orthorhombic Ba₂GaIn₄Zn₃ in C222, no. 21, point defect Ge_In (site 2 of 3), substituted fraction x = 1/12
functional: PBEsol
density of states N(E) averaged over approximately E_F ± 0.4 eV: 0.381 states/eV per atom

tetragonal Al₄NiPtRu₂ in P4/mmm, no. 123, point defect Li_Ni, substituted fraction x = 1/4
functional: r2SCAN+rVV10
density of states N(E) averaged over approximately E_F ± 0.4 eV: 0.269 states/eV per atom

TiV2Nb2Cr2 in C2/m
functional: mBEEF
density of states N(E) averaged over approximately E_F ± 0.4 eV: 1.108 states/eV per atom

trigonal GdInIr in P31m, no. 157
functional: HSE06
density of states N(E) averaged over approximately E_F ± 0.4 eV: 0.515 states/eV per atom
spin polarisation near the Fermi level: 10.15 %
maximum local spin moment: 7.125 μ_B

hexagonal ordered Hf₂Se₀.₅S₀.₅ in P6̄m2, no. 187, point defect Mo_Hf (3-fold site), substituted fraction x = 1/16
functional: HSEsol
remark: doubtful: the cell isn't fully relaxed
density of states N(E) averaged over approximately E_F ± 0.4 eV: 0.397 states/eV per atom

trigonal Au₃Cu₅Sn₈ in P3̄m1, no. 164, neutral point defect Cu_Au (site 1 of 2), 48-atom host supercell
functional: HSE06
density of states N(E) averaged over approximately E_F ± 0.4 eV: 0.293 states/eV per atom

trigonal Ba₃MnO₉Sb₂ in P3̄m1, no. 164, point defect Sn_Sb, substituted fraction x = 1/4
functional: PBEsol
density of states N(E) averaged over approximately E_F ± 0.4 eV: 0.116 states/eV per atom
spin polarisation near the Fermi level: 60.95 %
total magnetic moment per cell: 8.525 μ_B
maximum local spin moment: 3.888 μ_B

hexagonal Ga₃RhSc₂ in P6₃/mmc, no. 194, point defect Zn_Ga, substituted fraction x = 1/18
functional: SG4
remark: doubtful: the average over energy may be far from the value at the Fermi level itself, and can even change the other way
density of states N(E) averaged over approximately E_F ± 0.4 eV: 0.597 states/eV per atom

tetragonal InOY₂Zr in P4/mmm, no. 123
functional: PBEsol
density of states N(E) averaged over approximately E_F ± 0.4 eV: 0.675 states/eV per atom

Sn2GeSi in P63mc, In substituting for Sn (next to 1 Ge and 3 Sn), 1 in 16
functional: PBEsol
remark: doubtful
density of states N(E) averaged over approximately E_F ± 0.4 eV: 0.233 states/eV per atom

orthorhombic LaTe₄Y₃ in Cmmm, no. 65, neutral point defect V_Te (next to 1 La and 5 Y), 48-atom host supercell
functional: HISS
density of states N(E) averaged over approximately E_F ± 0.4 eV: 0.494 states/eV per atom

triclinic PtS₂Se₂Te in P1, no. 1
functional: optB88-vdW
density of states N(E) averaged over approximately E_F ± 0.4 eV: 0.293 states/eV per atom

orthorhombic Ba₂CuSn₄Zn₃ in C222, no. 21
functional: HSE12s
density of states N(E) averaged over approximately E_F ± 0.4 eV: 0.281 states/eV per atom

Hf3Ti4CN6 in R3m
functional: HSE03
density of states N(E) averaged over approximately E_F ± 0.4 eV: 0.298 states/eV per atom

FeGe2 in I4/mcm, Bi substituting for Ge, 1 in 16
functional: r2SCAN
density of states N(E) averaged over approximately E_F ± 0.4 eV: 0.417 states/eV per atom
spin polarisation near the Fermi level: -5.37 %
total magnetic moment per cell: 14.7 μ_B
maximum local spin moment: 2.156 μ_B

orthorhombic Al₂CaNi₂ in Fmmm, no. 69
functional: LDA
density of states N(E) averaged over approximately E_F ± 0.4 eV: 0.566 states/eV per atom

tetragonal AgCa₄Mg in P4/mmm, no. 123, neutral point defect Caᵢ, 24-atom host supercell
functional: PBEsol
density of states N(E) averaged over approximately E_F ± 0.4 eV: 0.875 states/eV per atom

WC-type NNb, point defect Zn_Nb, 25% Zn-doped
functional: LDA
density of states N(E) averaged over approximately E_F ± 0.4 eV: 0.431 states/eV per atom

RhNiAuIn in F-43m, neutral Au-on-Ni antisite, 32-atom cell
functional: HSEsol
density of states N(E) averaged over approximately E_F ± 0.4 eV: 0.277 states/eV per atom

Zr2Cu2GeSiAs2 in P-4m2
functional: PBEsol
density of states N(E) averaged over approximately E_F ± 0.4 eV: 0.207 states/eV per atom

TiCu2 in Cmcm, (010) surface, 11.3 Å film
functional: SCAN+rVV10
density of states N(E) averaged over approximately E_F ± 0.4 eV: 0.592 states/eV per atom

hexagonal CeZn₅ in P6/mmm, no. 191
functional: r2SCAN
density of states N(E) averaged over approximately E_F ± 0.4 eV: 0.841 states/eV per atom
maximum local spin moment: 0.948 μ_B

trigonal Ir₂Pt in P3̄m1, no. 164, point defect Ag_Pt, substituted fraction x = 1/9
functional: PBEsol
density of states N(E) averaged over approximately E_F ± 0.4 eV: 1.125 states/eV per atom

tetragonal Co₆PtRh in P4/mmm, no. 123
functional: LDA
density of states N(E) averaged over approximately E_F ± 0.4 eV: 1.454 states/eV per atom
spin polarisation near the Fermi level: -27.65 %
maximum local spin moment: 1.622 μ_B

tetragonal CuSc₄Zr in P4/mmm, no. 123, neutral point defect Oᵢ, 24-atom host supercell
functional: r2SCAN
density of states N(E) averaged over approximately E_F ± 0.4 eV: 1.123 states/eV per atom

tetragonal Al₄RhSi₂Sr in P4/mmm, no. 123, point defect Ag_Rh, 25% Ag-doped
functional: WC
density of states N(E) averaged over approximately E_F ± 0.4 eV: 0.271 states/eV per atom

rhombohedral CRhTa₂ in R3̄m, no. 166, neutral point defect V_Ta, 28-atom host supercell
functional: r2SCAN+SOC
density of states N(E) averaged over approximately E_F ± 0.4 eV: 0.525 states/eV per atom

orthorhombic CGeSi₂ in Pmm2, no. 25, point defect B_Si (site 6 of 6), substituted fraction x = 1/24
functional: PBEsol
density of states N(E) averaged over approximately E_F ± 0.4 eV: 0.174 states/eV per atom

trigonal Hf₄Se₅TaTe₅ in P3m1, no. 156, neutral point defect V_Hf (site 2 of 4), 45-atom host supercell
functional: HSE06+D3(BJ)
remark: doubtful: the cell's symmetry or starting geometry may have kept it from a lower structure
density of states N(E) averaged over approximately E_F ± 0.4 eV: 0.205 states/eV per atom

ZrTi2Al5 in I4/mmm
functional: r2SCAN+SOC
density of states N(E) averaged over approximately E_F ± 0.4 eV: 0.480 states/eV per atom

monoclinic Sb₂TaZr₅ in C2/c, no. 15, neutral point defect Sb_Ta, 32-atom host supercell
functional: HSE12s
density of states N(E) averaged over approximately E_F ± 0.4 eV: 0.632 states/eV per atom

tetragonal Mo₂Si₈TiW in P4/mmm, no. 123, point defect Fe_Mo, substituted fraction x = 1/8
functional: r2SCAN
density of states N(E) averaged over approximately E_F ± 0.4 eV: 0.223 states/eV per atom